Calculated properties

compound & space group & system & method & result \\
\hline
FeLa3MnS7(10-10) slab & P6_3 & terminated by half a plane of Mn, with S beneath, from the bulk band edges & r²SCAN & ionization potential 4.83 eV \\
AgCdInSe3 & Cm & Cd_{Ag} center & HSE & (+/0) charge transition level above the VBM 0.73 eV; (+/0) charge transition level below the CBM 0.01 eV \\